{"compound": "MoP2V", "space_group": "P-3m1", "system": "neutral phosphorus antisite on the molybdenum site, pure-element reservoirs, 36-atom supercell", "method": "PET-OMAD-S (machine-learned potential)", "formation energy E_f [eV]": 3.1}
{"compound": "monoclinic Lu2O3", "space_group": "C2/m", "system": "neutral Lu interstitial, 30-atom cell, Lu-rich", "method": "HSE06", "remark": "doubtful: it includes the strain energy of another functional's geometry", "formation energy E_f [eV]": 7.3}
{"compound": "SnSi9", "space_group": "I-4", "system": "neutral Si vacancy (site 2 of 3), 30-atom cell, Sn-rich", "method": "r²SCAN", "formation energy E_f [eV]": 3.3}
{"compound": "Ga3NP2", "space_group": "Imm2", "system": "neutral gallium vacancy (next to 2 N and 2 P), pure-element reservoirs, 30-atom supercell", "method": "LDA", "remark": "doubtful: it includes the strain energy of another functional's geometry", "formation energy E_f [eV]": 3.9}
{"compound": "AlIr4La2Sn3", "space_group": "P-4m2", "system": "neutral hydrogen in an interstitial position, pure-element reservoirs, 30-atom supercell", "method": "HSE06", "remark": "doubtful: it includes the strain energy of another functional's geometry", "formation energy E_f [eV]": -0.4}
{"compound": "BaCuLaS2Se", "space_group": "Cmcm", "system": "neutral barium vacancy, pure-element reservoirs, 36-atom supercell", "method": "r²SCAN", "formation energy E_f [eV]": 6.4}
{"compound": "SSeZn2", "space_group": "Cm", "system": "neutral selenium vacancy (site 1 of 3), pure-element reservoirs, 36-atom supercell", "method": "HSE06", "formation energy E_f [eV]": 3.8}
{"compound": "MnSi2Zr6", "space_group": "P31m", "system": "neutral silicon vacancy, pure-element reservoirs, 27-atom supercell", "method": "GGA-PBEsol", "formation energy E_f [eV]": 3.6}
{"compound": "AgAl3Ge2La3", "space_group": "P31m", "system": "neutral aluminum self-interstitial, pure-element reservoirs, 27-atom supercell", "method": "LDA", "remark": "doubtful: it includes the strain energy of another functional's geometry", "formation energy E_f [eV]": 1.9}
{"compound": "HfPd6Sc", "space_group": "P63/mmc", "system": "neutral scandium antisite on the palladium site (site 2 of 2), pure-element reservoirs, 32-atom supercell", "method": "PET-OMat-S (machine-learned potential)", "formation energy E_f [eV]": 0.6}
{"compound": "Au2BaCaMg", "space_group": "I-4m2", "system": "neutral barium vacancy, pure-element reservoirs, 25-atom supercell", "method": "r²SCAN+SOC", "remark": "doubtful: it includes the strain energy of another functional's geometry", "formation energy E_f [eV]": 2.6}
{"compound": "In6N5As", "space_group": "P31m", "system": "neutral As-on-In antisite (site 3 of 3), 36-atom cell, from the pure elements", "method": "GGA-PBEsol", "formation energy E_f [eV]": 1.7}
{"compound": "MgHg3ZnTe5", "space_group": "Cm", "system": "neutral Hg vacancy (site 1 of 3), 30-atom cell, from the pure elements", "method": "r²SCAN", "formation energy E_f [eV]": 1.6}
{"compound": "PtNi2Si3", "space_group": "R3m", "system": "neutral Si vacancy (site 1 of 3), 24-atom cell, from the pure elements", "method": "r²SCAN", "formation energy E_f [eV]": 2.2}
{"compound": "Mn2SiY", "space_group": "R3m", "system": "neutral silicon vacancy, pure-element reservoirs, 32-atom supercell", "method": "PET-OMat-S (machine-learned potential)", "formation energy E_f [eV]": 2.9}
{"compound": "AsBi2Te", "space_group": "R-3m", "system": "neutral arsenic antisite on the bismuth site, pure-element reservoirs, 32-atom supercell", "method": "LDA", "formation energy E_f [eV]": 0.4}
{"compound": "CdZn6O7", "space_group": "C2", "system": "neutral H interstitial, 28-atom cell, from the pure elements", "method": "GGA-PBEsol", "formation energy E_f [eV]": 0.5}
{"compound": "Ti3GeO8", "space_group": "P2", "system": "neutral Ge-on-Ti antisite (site 3 of 3), 24-atom cell, from the pure elements", "method": "MACE-MPA-0 (machine-learned potential)", "formation energy E_f [eV]": 4.5}
{"compound": "Y3SeS2", "space_group": "P-3m1", "system": "neutral Y vacancy (next to 3 S and 3 Se), 24-atom cell, from the pure elements", "method": "rev-vdW-DF2", "remark": "doubtful: it includes the strain energy of another functional's geometry", "formation energy E_f [eV]": 1.1}
{"compound": "CsRbHCl", "space_group": "R3m", "system": "neutral H vacancy, 28-atom cell, from the pure elements", "method": "GGA-PBEsol", "formation energy E_f [eV]": 0.8}
{"compound": "InPRh2", "space_group": "Pmmn", "system": "neutral rhodium antisite on the indium site, pure-element reservoirs, 32-atom supercell", "method": "r²SCAN+SOC", "remark": "doubtful: it includes the strain energy of another functional's geometry", "formation energy E_f [eV]": 2.4}
{"compound": "TiV3C2Ge2", "space_group": "P3m1", "system": "neutral V vacancy (site 3 of 3), 32-atom cell, from the pure elements", "method": "optB88-vdW", "remark": "doubtful: it includes the strain energy of another functional's geometry", "formation energy E_f [eV]": 2.9}
{"compound": "Bi2SSc2Sr2", "space_group": "I4/mmm", "system": "neutral strontium antisite on the bismuth site, pure-element reservoirs, 35-atom supercell", "method": "r²SCAN+SOC", "remark": "doubtful: it includes the strain energy of another functional's geometry", "formation energy E_f [eV]": 4.7}
{"compound": "Mg3Sc2SiO8", "space_group": "Cm", "system": "neutral Mg-on-Sc antisite (site 1 of 2), 28-atom cell, from the pure elements", "method": "LAK", "remark": "doubtful: it includes the strain energy of another functional's geometry", "formation energy E_f [eV]": 5.2}
{"compound": "AsLaORh", "space_group": "P4/nmm", "system": "neutral rhodium vacancy, pure-element reservoirs, 32-atom supercell", "method": "GGA-PBEsol", "formation energy E_f [eV]": 1.3}
{"compound": "V2PdCu", "space_group": "P4/mmm", "system": "neutral Pd-on-V antisite, 32-atom cell, from the pure elements", "method": "GGA-PBEsol", "formation energy E_f [eV]": -0.1}
{"compound": "MoSeTe", "space_group": "P-3m1", "system": "neutral Se vacancy (site 2 of 2), 36-atom cell, from the pure elements", "method": "HSE06", "remark": "doubtful: it includes the strain energy of another functional's geometry", "formation energy E_f [eV]": 3.5}
{"compound": "CoMnP6", "space_group": "C2/m", "system": "neutral manganese vacancy, pure-element reservoirs, 32-atom supercell", "method": "r²SCAN+rVV10", "formation energy E_f [eV]": 3.9}
{"compound": "L12 AlNi3", "system": "neutral nickel vacancy, 32-atom host supercell, Ni-rich regime", "method": "r²SCAN", "formation energy E_f [eV]": 1.9}
{"compound": "B2Mn2Zr", "space_group": "I4/mmm", "system": "neutral boron self-interstitial, pure-element reservoirs, 25-atom supercell", "method": "GGA-PBEsol", "formation energy E_f [eV]": 1.6}
{"compound": "Al4AsIn2N5", "space_group": "P3m1", "system": "neutral indium vacancy (site 1 of 2), pure-element reservoirs, 48-atom supercell", "method": "r²SCAN", "remark": "doubtful", "formation energy E_f [eV]": 3.6}
{"compound": "AlBi2Ga", "space_group": "R3m", "system": "neutral hydrogen in an interstitial position, pure-element reservoirs, 28-atom supercell", "method": "WC", "remark": "doubtful: it includes the strain energy of another functional's geometry", "formation energy E_f [eV]": 1.0}